With r²SCAN+rVV10, we obtain for an isolated slab with 8 metal-atom layers built from bulk P42/nmc Hf0.5Zr0.5O2 in the (100) orientation (-1.5% equibiaxial strain, adsorbate-free, plane-by-plane Hf/Zr alternation, hkl relative to a 3.6 × 3.6 × 5.2 Å cell) (remark: not checked against measurements; the film left that phase as it relaxed, and what it became depends on the search) an excess normal force per unit width per face along the 5.10 Å cell edge (positive in tension) of -7.13 N/m, a half the slab's total excess 2D stress perpendicular to the 5.10 Å lattice vector (tensile positive) of 9.82 N/m and a magnitude of the excess shear stress per face along the 5.10 Å cell edge of 0.07 N/m.